Computed values

cubic MgO [Fm-3m, no. 225], oxygen recoil atom, single 35.7 eV recoil along [0.59 -0.85 -1] in a 184-atom cell at 0 K, 6-fold Mg coordination, launched 46° from the vector to a bonded neighbour, initial line of flight passing 0.8 Å from the Mg atom 3.5 Å ahead by RPBE on r²SCAN geometries (remark: not checked against measurements) → stored energy of the relaxed damage 9.80 eV
C [Fd-3m], recoiling C atom, bonded to 4 C, 184-atom cell at 0 K, kicked along [-1 -0.48 0.9], 16° from pointing at a bonded neighbour, on a line that passes 0.4 Å from the C atom 1.5 Å ahead by r²SCAN molecular dynamics (remark: not checked against measurements; run without spin, though a magnetic state lies lower) → E<sub>stored</sub> (relaxed defects, E<sub>PKA</sub> = 56.3 eV) 16.54 eV
N<sub>4</sub>Si<sub>3</sub>, nitrogen recoil atom, β-Si<sub>3</sub>N<sub>4</sub>-type cell of 182 atoms at 0 K, struck atom on a triad axis and bound to 3 Si atoms, momentum transfer ∥ [0.03 -0.27 0.24 1], 41° from the direction toward a bonded atom, along a line at a perpendicular distance of 0.9 Å from the N atom 2.7 Å in front by r²SCAN molecular dynamics (remark: not checked against measurements) → E<sub>stored</sub> (relaxed defects, E<sub>PKA</sub> = 17.2 eV) 8.59 eV
hexagonal AlN [P6<sub>3</sub>mc, no. 186], aluminum recoil atom, wurtzite, coordinated by 4 N, 192-atom supercell at 0 K, recoil direction about 3° from [11-20] and 33° from the direction to a bonded neighbor, impact parameter 0.2 Å with the Al atom 3.1 Å ahead, single trajectory at a recoil energy of 61.6 eV by HSE06 on r²SCAN geometries (remark: not checked against measurements) → stored energy of the relaxed damage 9.25 eV